L12 TiIr3, vanadium incorporated on the Ti sublattice, substitution level 1/8; HSE06; density of states within about 0.4 eV of the Fermi level: 0.503 states/eV per atom
Ca2Pd3AuSi4 (P-4m2), neutral Pd vacancy (site 1 of 3), 40-atom cell; r²SCAN+SOC; density of states within about 0.4 eV of the Fermi level: 0.440 states/eV per atom
MgZr6Sn (No. 187), neutral native Sn interstitial, 24-atom supercell; HSE06; density of states within about 0.4 eV of the Fermi level: 0.744 states/eV per atom
NpH3 (No. 164), Y incorporated on the Np sublattice, substitution level 1/12; GGA-PBEsol; density of states within about 0.4 eV of the Fermi level: 1.013 states/eV per atom; spin polarisation near the Fermi level: 9.08 %; net spin moment of the cell: 3.892 μB; largest spin moment on one atom: 2.758 μB
MgPtPd2 (No. 123); HSE03; density of states within about 0.4 eV of the Fermi level: 0.636 states/eV per atom
lautite (CuAsS) (Pnma); vdW-DF3-opt2; density of states within about 0.4 eV of the Fermi level: 0.103 states/eV per atom
Ca3Au4Zn7 (No. 2), neutral Zn-on-Au antisite defect (5-fold site), 28-atom supercell; BEEF-vdW; density of states within about 0.4 eV of the Fermi level: 0.419 states/eV per atom
UV2O6 (P-31m), neutral Kr interstitial, 27-atom cell; r²SCAN (remark: doubtful); density of states within about 0.4 eV of the Fermi level: 0.316 states/eV per atom; spin polarisation near the Fermi level: 64.57 %